Computed values

formula	space group	case	theory	remark	result
single Ta atom on free-standing ML 1H-WS₂ with a pair of nearest-neighbour vacant S columns	-	adatom at its binding site	r²SCAN+rVV10	-	Bader charge of Ta 0.86 e; Hirshfeld moment of Ta 0.03 μB; net spin moment 1 μB; shortest Ta-W distance 2.54 Å; shortest Ta-S distance 2.56 Å
bare Cu(111)	-	reaction [C5H7O2]* + Zr(NMe2)4 → NMe2* + [C5H7O2]Zr(NMe2)3* (Zr(NMe2)4 = tetrakis(dimethylamido)zirconium) at a full inhibitor layer of acetylacetone (enol) (bound by Hacac → C5H7O2* + ½ H2; 2.7 per nm²), less one molecule per cell,, 1.48 nm² cell, gas at 10 Pa	transition-state theory on optB88-vdW//r²SCAN+rVV10	not checked against measurements; from a constrained structure, not a true saddle; with estimated vibrations	log10 of the forward rate per site in s⁻¹, ignoring the reverse reaction (250 °C) 4.1
an isolated pair of neutral Ba and Lu atoms	-	lowest electronic state found, head-on collision, by centre-of-mass energy	scalar-relativistic CCSD(T)	not checked against measurements	distance of closest approach (at 1 eV) 2.582 Å; distance of closest approach (at 3 eV) 2.254 Å; distance of closest approach (at 30 eV) 1.606 Å; distance of closest approach (at 100 eV) 1.277 Å; distance of closest approach (at 300 eV) 1.004 Å; distance of closest approach (at 1000 eV) 0.747 Å
Ta-substituted InGaZnO₄ (R3m, 11.1% of the In sublattice, 1.4×10²¹ cm⁻³)	-	crystal with separate Ga and Zn layers, neutral dopants in a periodic supercell, undoped r2SCAN lattice parameters, without SOC	HSE06 on r²SCAN geometries	this method missed its lab check	Fermi level above the valence band edge 4.582 eV; rise of the absorption edge 1.594 eV
monoclinic ZnGaInO₄	P2/m	oxygen–indium divacancy (VO–VIn), cation-ordered, In site with 6 O neighbours (mean 2.19 Å) and O site with 3 In + 1 Zn neighbours (mean 2.12 Å), moment 1 μB in charge state +2 and 2 μB in charge state +1, metastable configuration at charge +1	HISS	one charge is never the lowest (negative U); from an extrapolated curve; such values missed their lab check	relaxation energy (charge +1, from the geometry of charge +2) 0.91 eV; Huang Rhys factor (charge +1, from the geometry of charge +2) 41
adsorbate-free Mo(110)	-	one impact of a neutral 25 eV F atom, incident along the normal, on a line that passes 0.87 Å from Mo at the top and 0.84 Å from Mo 2.1 Å below the top, slab at 0 K	r²SCAN molecular dynamics	one trajectory, not a mean	greatest depth of the F (below the host's highest atom, negative above it) -0.51 Å; closest approach of the projectile to any Mo atom 1.29 Å; greatest recoil energy of any of the slab's Mo atoms 6.90 eV
4H-SiC	P63mc	Mo on Si's site, on the quasi-cubic site of Si, net spin 2 μB at charge 0 and 3 μB at charge -1	r²SCAN	the spin is unsure; one charge would lose its carrier to a band	mass-weighted displacement ΔQ between the charge states (0/-1) 0.67 amu^½ Å; largest displacement of an atom between the charge states (0/-1) 0.04 Å
*CH₂CHNH₂ → *CHCHNH₂ + *H on NiSi₂(111) (Si-terminated)	-	-	RPBE//rev-vdW-DF2	-	activation barrier from the adsorbed reactant 1.17 eV; energy of the transition state relative to the gas-phase reactant 0.91 eV
bare W(110)	-	tricarbonyl(trimethylenemethane)ruthenium adsorbed on a full inhibitor layer of aniline (bound by aniline → C6H6N* + ½ H2; 2.0 per nm²), less one molecule per cell,, 1.48 nm² cell, gas at 10 Pa	transition-state theory on optB88-vdW//r²SCAN+rVV10	not checked against measurements; the adsorbed molecule has taken so much charge that it has all but reacted; with estimated vibrations	log10 of the equilibrium fractional coverage by the intact molecule, ignoring reactions (250 °C) 0.0
AlN(101̄0) slab with 3.2 HCl per nm² adsorbed on its originally bare surface	-	lateral cell area of 0.93 nm²	r²SCAN+rVV10	-	mean Bader charge (added Cl bonded to 1 Al) -0.84 e; mean Cl-Al bond length (added Cl bonded to 1 Al) 2.142 Å
SiO₂/Si(001)	-	added F atom (bonded to 1 Si at 1.61 Å; 0.7 Å into the amorphous SiO2 from the interface) at a Si dangling bond (backed by three Si) with added F (charge 0; at the interface) in a stack	HSE	one small model of the interface	intrinsic-atomic-orbital (IAO) charge of F (ground state) -0.53 e
HfO₂:Ti (6.25 cat%) in the monoclinic P21/c phase	-	on a (111) polar-phase template at +2% epitaxial strain, in its own energetically favored orientation, one Hf₃₀Ti₂O₆₄ quasirandom configuration	r²SCAN+rVV10	-	mean Bader charge of Ti 2.35 e; mean Bader charge of Hf 2.72 e; mean Bader charge of O -1.35 e
elementary step (CH₃)₃CNH₂* → (CH₃)₃CNH* + H* on Si-terminated MoSi₂(101̄1) (hexagonal phase)	-	-	optB88-vdW//rev-vdW-DF2	the same calculation in rev-vdW-DF2 missed its lab check	activation barrier from the adsorbed reactant 0.82 eV; energy of the transition state relative to the gas-phase reactant -0.45 eV
gas-phase dissociative electron attachment e⁻ + AcOEt → OEt⁻ + CH3CO	-	parent molecule: ethyl acetate	B2GP-PLYP-D3(BJ)//ωB97X-D3(BJ)	not checked against measurements	thermochemical threshold energy at 0 K 2.54 eV
glassy MgSiO₃	-	reaction Si-O + H2O → Si-OH + H-O of one molecule with one Si-O bond, at one 1.71 Å bond selected for low product energy, attacked Si coordinated by 4 O, leaving O by 2 Si and 1 Mg, its other bonds at 112° and 112° to the breaking bond	r²SCAN+rVV10	this method missed its lab check on reaction energies; a learned potential made the glass; other bonds change too; the search is unsure in glasses with a metal; counted from a lower form of the glass	reaction energy (from the free gas and the empty glass, negative if favourable) -0.96 eV
wurtzite AlN:O with 6.25% anion-site substitution and 2.08% of cation sites vacant for charge compensation	-	Al₄₇N₄₅O₃ cell, film with (0001) orientation at +3% equibiaxial strain	DFT-LDA	the same calculation in r2SCAN+rVV10 missed its lab check	electromechanical coupling kt² 18.1 %